DFT results

- InSbSe3 in R3m: r2SCAN meta-GGA (remark: doubtful: it includes the strain energy of another functional's geometry) formation energy per atom 0.00 eV/atom
- α-gallium arsenate: WC (remark: doubtful: it includes the strain energy of another functional's geometry) formation energy per atom -1.42 eV/atom [experiment: formation enthalpy -240.6 kcal/mol (298 K)]
- ScGaAlN3 in No. 107: DFT (PBE) formation energy per atom -0.95 eV/atom
- Hf2ZrVS8 in No. 164: MACE-MPA-0 (machine-learned potential) (remark: doubtful: it includes the strain energy of another functional's geometry) formation energy per atom -1.31 eV/atom
- ScAlP2 in No. 160: rSCAN (remark: doubtful: it includes the strain energy of another functional's geometry) formation energy per atom -0.89 eV/atom
- Sn3CdO4 in No. 12: rev-vdW-DF2 formation energy per atom -1.25 eV/atom
- ScNbS4 in I-4: PBE+D3(BJ) formation energy per atom -1.13 eV/atom
- PbBi2SnO6 in No. 123: DFT (PBE) formation energy per atom -0.81 eV/atom